Formula & Functional & Remark & log10 of an upper bound on the high-pressure-limit rate coefficient in cm³ molecule⁻¹ s⁻¹ at 100 °C & log10 of an upper bound on the high-pressure-limit rate coefficient in cm³ molecule⁻¹ s⁻¹ at 200 °C & log10 of an upper bound on the high-pressure-limit rate coefficient in cm³ molecule⁻¹ s⁻¹ at 300 °C & log10 of an upper bound on the high-pressure-limit rate coefficient in cm³ molecule⁻¹ s⁻¹ at 400 °C \\
\hline
the gas-phase ligand exchange ZrCl4 + Ga(CH3)3 → Zr(CH3)Cl3 + Ga(CH3)2Cl & collision-limit rate theory on PW6B95-D3(BJ)//ωB97X-D3(BJ) & not checked against measurements; no saddle was found, and the real rate may be far lower & -13.4 & -12.3 & -11.6 & -11.0 \\
the gas-phase protolysis HfI4 + HCOOH → Hf(HCOO)I3 + HI & collision-limit rate theory on ωB97M-V//ωB97X-D3(BJ) & this method missed its lab check on rates; no saddle was found, and the real rate may be far lower; a second search found a slower path, over a saddle & -9.5 & -9.4 & -9.4 & -9.4 \\
the gas-phase protolysis Sc(CH3O)Br2 + CH3OH → Sc(CH3O)2Br + HBr & collision-limit rate theory on PBE0-D3(BJ)//ωB97X-D3(BJ) & the same calculation in ωB97M-V missed its lab check on rates; no saddle was found, and the real rate may be far lower; the pair may be trapped as a complex & -14.6 & -13.7 & -13.0 & -12.5 \\
gas-phase ligand exchange Sc(N(CH3)2)3 + Zn(C2H5)2 → Sc(N(CH3)2)2(C2H5) + Zn(N(CH3)2)(C2H5) & collision-limit rate theory on r2SCAN-D4//ωB97X-D3(BJ) & not checked against measurements; no saddle was found, and the real rate may be far lower & -18.4 & -16.2 & -14.8 & -13.8 \\
the gas-phase ligand exchange TiH3Br + SiH4 → TiH4 + SiH3Br & collision-limit rate theory on r2SCAN-D4//ωB97X-D3(BJ) & not checked against measurements; no saddle was found, and the real rate may be far lower & -28.8 & -24.6 & -21.9 & -20.0 \\
exchange reaction PtCl2(CO)2(g) + Al(N(CH3)2)3(g) → Pt(N(CH3)2)Cl(CO)2(g) + Al(N(CH3)2)2Cl(g) & collision-limit rate theory on PW6B95-D3(BJ)//ωB97X-D3(BJ) & not checked against measurements; no saddle was found, and the real rate may be far lower; one step's saddle wasn't found in DFT; the pair may be trapped as a complex & -9.8 & -9.7 & -9.7 & -9.7 \\
gas-phase proton-transfer reaction TaH(CH$_{3}$)$_{3}$Cl + H$_{2}$ → TaH$_{2}$(CH$_{3}$)$_{3}$ + HCl & collision-limit rate theory on CCSD(T)//ωB97X-D3(BJ) & the same calculation in ωB97M-V missed its lab check on rates; no saddle was found, and the real rate may be far lower & -31.3 & -26.2 & -22.9 & -20.6 \\
the gas-phase protolysis Ta(CH3O)2F3 + CH3OH → Ta(CH3O)3F2 + HF & collision-limit rate theory on r2SCAN-D4//ωB97X-D3(BJ) & the same calculation in ωB97M-V missed its lab check on rates; no saddle was found, and the real rate may be far lower & -14.5 & -13.7 & -13.1 & -12.7 \\